| Formula | Case | Method | Remark | Result |
|---|---|---|---|---|
| amorphous mixed oxide of indium, gallium and zinc in the atomic proportions 10:1:1 | O atom (bonded to 2 In and 1 Zn at 1.94 to 2.07 Å), pristine, quenched model 3 | r²SCAN | such values missed their lab check; a learned potential made the glass; the sign means little, as η is near 1 | ¹⁷O quadrupolar coupling constant C_Q 3.61 MHz; ηQ 0.99 |
| amorphous-phase Ga₂O₃ | O atom (bonded to 3 Ga; 3.62 Å from the defect) at an O vacancy holding one H (charge -1; as H on metal; the missing O was bonded to 4 Ga; nearest metals Ga at 1.2 Å, Ga at 1.5 Å, Ga at 3.2 Å, Ga at 3.4 Å and Ga at 3.4 Å) | LAK on r2SCAN geometries | such values missed their lab check; a learned potential made the glass; metals trap two of the electrons, and in HSE06 such forms are almost never as stable as charge +1 | ¹⁷O quadrupolar coupling constant C_Q 4.03 MHz |
| amorphous InGaZnO4 of low density (5.53 g/cm³) | O atom (bonded to 1 In and 3 Zn at 1.88 to 2.12 Å), defect-free, quenched sample 2 | HSE06 on r2SCAN geometries | such values missed their lab check; a learned potential made the glass | ¹⁷O quadrupolar coupling constant C_Q -1.58 MHz |
| amorphous mixed oxide of indium, gallium and zinc in the atomic proportions 1:3:2 | O atom (bonded to 1 In, 2 Ga and 1 Zn at 1.89 to 2.36 Å), pristine, quenched model 2 | HSE06 on r2SCAN geometries | such values missed their lab check; a learned potential made the glass | ¹⁷O quadrupolar coupling constant C_Q 3.89 MHz |
| amorphous Ga-Zn oxide (Ga:Zn = 5:1) | O atom (bonded to 3 Ga; 2.98 Å from the defect) at interstitial H (charge -1; as a hydroxyl; nearest metals Ga at 2.3 Å, Zn at 2.4 Å, Ga at 2.5 Å, Ga at 2.6 Å and Ga at 2.7 Å) | LAK on r2SCAN geometries | such values missed their lab check; a learned potential made the glass; metals trap two of the electrons, and in HSE06 such forms are almost never as stable as charge +1; includes a lasting rearrangement of the glass | ¹⁷O quadrupolar coupling constant C_Q 3.58 MHz |
| amorphous indium gallium oxide with an atomic In:Ga ratio of 3:1 | O atom (bonded to 4 In; 3.09 Å from the defect) at an O vacancy holding two H (charge 0; as two H on metals; the missing O was bonded to 3 In; nearest metals In at 1.9 Å, In at 2.1 Å, In at 2.1 Å, In at 3.7 Å and In at 3.7 Å) | r²SCAN | such values missed their lab check; a learned potential made the glass | ¹⁷O quadrupolar coupling constant C_Q -1.54 MHz; ηQ 0.84 |
| amorphous mixed oxide of indium, gallium and zinc in the atomic proportions 3:1:2 | O atom (bonded to 1 In and 2 Zn; 3.08 Å from the defect) at an O vacancy holding two H (charge +2; as one H on metal and a hydroxyl; the missing O was bonded to 1 In, 1 Ga and 2 Zn; nearest metals Zn at 1.7 Å, Ga at 2.0 Å, Zn at 2.1 Å, In at 3.0 Å and Ga at 3.4 Å) | r²SCAN | such values missed their lab check; a learned potential made the glass; includes a lasting rearrangement of the glass | ¹⁷O quadrupolar coupling constant C_Q 4.68 MHz; ηQ 0.88 |
| amorphous indium gallium oxide with an atomic In:Ga ratio of 1:1 | O atom (bonded to 1 In and 2 Ga at 1.86 to 2.11 Å), pristine, quenched model 4 | HSE06 on r2SCAN geometries | such values missed their lab check; a learned potential made the glass | ¹⁷O quadrupolar coupling constant C_Q 5.67 MHz |
| amorphous gallium zinc oxide with an atomic Ga:Zn ratio of 1:1 | O atom (bonded to 2 Ga and 2 Zn; 3.01 Å from the defect) at an O vacancy holding one H (charge +1; as H on metal; the missing O was bonded to 2 Ga and 2 Zn; nearest metals Zn at 1.8 Å, Zn at 2.0 Å, Ga at 2.5 Å, Zn at 3.0 Å and Ga at 3.0 Å) | HSE06 on r2SCAN geometries | such values missed their lab check; a learned potential made the glass | ¹⁷O quadrupolar coupling constant C_Q 2.93 MHz |
| amorphous mixed oxide of indium, gallium and zinc in the atomic proportions 3:2:1 | O atom (bonded to 1 In, 1 Ga and 1 Zn; 3.77 Å from the defect) at an O vacancy holding one H (charge -1; as H on metal; the missing O was bonded to 2 In and 1 Zn; nearest metals In at 2.0 Å, Zn at 2.3 Å, In at 2.5 Å, Ga at 2.8 Å and Ga at 3.4 Å) | HSE06 on r2SCAN geometries | such values missed their lab check; a learned potential made the glass; it may ionize in a larger cell; metals trap two of the electrons, and in HSE06 such forms are almost never as stable as charge +1 | ¹⁷O quadrupolar coupling constant C_Q -3.70 MHz |
| amorphous-phase In₂O₃ | O atom (bonded to 3 In at 2.10 to 2.13 Å), pristine, quenched model 2 | r2SCAN with semicore states | such values missed their lab check; a learned potential made the glass | ¹⁷O quadrupolar coupling constant C_Q 5.23 MHz |
| amorphous mixed oxide of indium, gallium and zinc in the atomic proportions 1:3:6 | O atom (bonded to 1 In and 3 Zn at 2.01 to 2.23 Å), pristine, quenched model 2 | LAK on r2SCAN geometries | such values missed their lab check; a learned potential made the glass | ¹⁷O quadrupolar coupling constant C_Q -2.54 MHz |
| amorphous mixed oxide of indium, gallium and zinc in the atomic proportions 1:1:2 | O atom (of a hydroxyl; neighbours Zn at 1.97 Å (which has 4 O), Zn at 2.05 Å (4 O), In at 2.31 Å (5 O); H at 0.986 Å; 0.99 Å from the defect) at interstitial H (charge -1; as a hydroxyl; nearest metals Zn at 2.4 Å, Zn at 2.4 Å, Zn at 2.5 Å, Ga at 2.8 Å and In at 3.0 Å) | LAK on r2SCAN geometries | such values missed their lab check; a learned potential made the glass; it may ionize in a larger cell; metals trap two of the electrons, and in HSE06 such forms are almost never as stable as charge +1 | ¹⁷O quadrupolar coupling constant C_Q -5.73 MHz; ηQ 0.40 |
| amorphous mixed oxide of indium, gallium and zinc in the atomic proportions 2:2:1 | O atom (bonded to 3 In and 1 Ga; 3.73 Å from the defect) at interstitial H (charge -1; as a hydroxyl; nearest metals In at 2.6 Å, In at 2.6 Å, In at 2.7 Å, Ga at 2.8 Å and In at 2.8 Å) | LAK on r2SCAN geometries | such values missed their lab check; a learned potential made the glass; it may ionize in a larger cell; metals trap two of the electrons, and in HSE06 such forms are almost never as stable as charge +1 | ¹⁷O quadrupolar coupling constant C_Q -2.81 MHz |
| amorphous indium zinc oxide with an atomic In:Zn ratio of 2:1 | O atom (bonded to 4 In at 2.19 to 2.22 Å), pristine, quenched model 2 | LAK on r2SCAN geometries | such values missed their lab check; a learned potential made the glass | ¹⁷O quadrupolar coupling constant C_Q -1.68 MHz |
| amorphous mixed oxide of indium, gallium and zinc in the atomic proportions 2:1:1 | O atom (bonded to 2 In and 1 Ga; 2.65 Å from the defect) at interstitial H (charge -1; as H on metal; nearest metals Zn at 1.6 Å, In at 2.1 Å, Ga at 2.7 Å, Zn at 2.8 Å and In at 3.2 Å) | LAK on r2SCAN geometries | such values missed their lab check; a learned potential made the glass; usually not the lowest form at this charge | ¹⁷O quadrupolar coupling constant C_Q 3.41 MHz |
| amorphous Ga-Zn oxide (Ga:Zn = 2:1) | O atom (bonded to 3 Ga; 3.06 Å from the defect) at an O vacancy (charge 0; the missing O was bonded to 3 Ga; nearest metals Ga at 1.4 Å, Ga at 1.6 Å, Ga at 2.3 Å, Zn at 3.2 Å and Ga at 3.3 Å) | HSE06 on r2SCAN geometries | such values missed their lab check; a learned potential made the glass | ¹⁷O quadrupolar coupling constant C_Q 6.63 MHz |
| amorphous In-Ga-Zn oxide (In:Ga:Zn = 2:3:1) | O atom (bonded to 3 In at 2.03 to 2.12 Å), defect-free, quenched sample 2 | r2SCAN with semicore states | such values missed their lab check; a learned potential made the glass | ¹⁷O quadrupolar coupling constant C_Q 4.98 MHz |
| amorphous mixed oxide of indium, gallium and zinc in the atomic proportions 4:1:1 | O atom (bonded to 3 In; 2.66 Å from the defect) at an O vacancy (charge 0; the missing O was bonded to 3 In and 1 Zn; nearest metals In at 1.7 Å, In at 2.1 Å, Zn at 2.3 Å, In at 2.4 Å and Zn at 3.3 Å) | LAK on r2SCAN geometries | such values missed their lab check; a learned potential made the glass; it may ionize in a larger cell | ¹⁷O quadrupolar coupling constant C_Q 1.63 MHz |
| amorphous In-Ga oxide (In:Ga = 1:2) | O atom (bonded to 1 In and 2 Ga; to 2 In and 2 Ga without the defect; 3.11 Å from the defect) at an O vacancy (charge +2; the missing O was bonded to 4 In; nearest metals In at 2.0 Å, In at 2.2 Å, In at 2.5 Å, Ga at 3.2 Å and In at 3.5 Å) | LAK on r2SCAN geometries | such values missed their lab check; a learned potential made the glass; includes a lasting rearrangement of the glass | ¹⁷O quadrupolar coupling constant C_Q 3.40 MHz |
| amorphous mixed oxide of indium, gallium and zinc in the atomic proportions 1:2:1 | O atom (neighbours Ga at 1.83 Å (which has 4 O), Ga at 1.85 Å (3 O); 2.67 Å from the defect) at interstitial H (charge -1; as H on metal; nearest metals Ga at 1.5 Å, Ga at 2.7 Å, In at 2.8 Å, Ga at 3.0 Å and Ga at 3.0 Å) | HSE06 on r2SCAN geometries | such values missed their lab check; a learned potential made the glass; usually not the lowest form at this charge; includes a lasting rearrangement of the glass; the sign means little, as η is near 1 | ¹⁷O quadrupolar coupling constant C_Q 4.87 MHz; ηQ 0.96 |
| amorphous mixed oxide of indium, gallium and zinc in the atomic proportions 5:1:6 | O atom (bonded to 2 In and 1 Ga at 1.87 to 2.23 Å), pristine, quenched model 4 | LAK on r2SCAN geometries | such values missed their lab check; a learned potential made the glass | ¹⁷O quadrupolar coupling constant C_Q 4.77 MHz |
| amorphous mixed oxide of indium, gallium and zinc in the atomic proportions 2:1:3 | O atom (bonded to 3 Zn; 1.40 Å from the defect) at interstitial H (charge -1; as a hydroxyl; nearest metals Zn at 2.4 Å, Zn at 2.5 Å, In at 2.6 Å, In at 2.6 Å and In at 2.7 Å) | HSE06 on r2SCAN geometries | such values missed their lab check; a learned potential made the glass; metals trap two of the electrons, and in HSE06 such forms are almost never as stable as charge +1; includes a lasting rearrangement of the glass | ¹⁷O quadrupolar coupling constant C_Q 3.29 MHz |
| amorphous indium zinc oxide with an atomic In:Zn ratio of 1:1 | O atom (bonded to 3 Zn; to 4 Zn without the defect; 1.45 Å from the defect) at interstitial H (charge +1; as a hydroxyl; nearest metals Zn at 2.4 Å, In at 2.5 Å, Zn at 2.6 Å, In at 2.7 Å and Zn at 2.7 Å) | r²SCAN | such values missed their lab check; a learned potential made the glass; includes a lasting rearrangement of the glass; the sign means little, as η is near 1 | ¹⁷O quadrupolar coupling constant C_Q 2.36 MHz; ηQ 0.93 |